Computed values

At the r²SCAN with HSE06 band edges level, a Se vacancy defect in Ag₂InBSe₄ (I4̄, no. 82) (remark: further charges may be stable) shows a charge-state transition level (2+/0) referenced to the VBM of 0.35 eV and a charge-state transition level (2+/0) under the CBM of 1.16 eV.

According to r²SCAN with HSE06 band edges, a N-on-O substitution in CaMgP₂O₇ (P1̄, no. 2) (site multiplicity 2, Wyckoff letter i, coordinates 0.22, 0.89, 0.02) has a charge-state transition level (+/0) referenced to the VBM of 0.67 eV, a donor ionization energy (+/0) of 6.55 eV, an acceptor ionization energy (0/−) of 2.39 eV and a charge-state transition level (0/−) under the CBM of 4.83 eV.

At the HSE level, Si on Ga's site in wolframite-type GaTaO4 (P2/c) (remark: further charges may be stable) shows a charge-state transition level (+/−) referenced to the VBM of 4.73 eV and a charge-state transition level (+/−) under the CBM of 0.45 eV.

At the r²SCAN level, AgZn₂AlSe₄(110) (I4̄2m, no. 121) (top layer AgAlSe₂, then Se and, on the other side, top layer Se, then 2 Zn) shows a γ_avg of 0.42 J/m2 and a tensile surface stress averaged over both faces and all in-plane directions of 0.5 N/m.

At the r²SCAN+rVV10 level, TiNbSe₄ (P2/m, no. 10) shows a layer height h from lowest to highest nucleus of 3.21 Å, a single-layer strain on separation from the parent crystal of 0.0 %, a stacking period per layer in the parent crystal of 6.37 Å and a d_min (interlayer, atom to atom) of 3.74 Å.

According to r²SCAN, a self-trapped electron in CaSn(BO3)2 (R-3) has a self-trapping energy of 0.70 eV, a trap level below the conduction band edge of 2.44 eV, an energy cost of the lattice distortion of 1.74 eV and a barrier height for site-to-site hopping of 0.42 eV.

According to r²SCAN with HSE06 band edges, a Sn-on-In substitution in InVO₄ (Cmcm, no. 63) (at the allowed chemical potentials that minimize its formation energy) has a midgap formation energy of -0.32 eV.

At the r²SCAN level, YScZn₂Sn₂(0001) (P6₃/mmc, no. 194) (top layer half a plane of Y, then Sn) shows an outward relaxation of surface Y atoms relative to the slab center of -0.48 Å.